When the neutral point defect Hf$_\text{Cu}$ in cubic HfCu$_{4}$Zn (F$\bar{4}$3m) (24-atom supercell) is calculated with PBEsol, the density of states within about 0.4 eV of the Fermi energy is 0.437 states/eV per atom.

We ran HSE06 on the (11-20) surface of Zn5Se3Te2 (R3m) (6.2 Å film) and found that its surface energy is 0.31 J/m2.

When the neutral point defect V$_\text{S}$ (site 3 of 5) in monoclinic ordered MoS$_{1.25}$Se$_{0.25}$Te$_{0.5}$ (Pm) (24-atom supercell) is calculated with r2SCAN+D3(BJ) (remark: doubtful), the M$_{tot}$ per cell is 0.125 Bohr magnetons and the maximum site-projected spin moment is 0.097 Bohr magnetons.

We ran TM on rhombohedral Cu$_{2}$MoBr$_{6}$ (R$\bar{3}$) (remark: doubtful: it includes the strain energy of another functional's geometry) and found that its E$_{f}$ is -0.53 eV/atom.